TASK gives interstitial H near the interface of SiO2 on relaxed Si0.25Ge0.75(001) (2.8 Å into the amorphous SiO2 from interface 2, bonded to 1 Ge at charge +1, bonded to 1 H at charge -1) (remark: one site in one model; shallow levels aren't counted; the defect moves or rebonds away from this site) a preferred charge state in the p-type limit (Fermi level at the Si0.25Ge0.75 VBM) of 0.00 e and a stable defect charge state at EF = EC of Si0.25Ge0.75 of -1 e.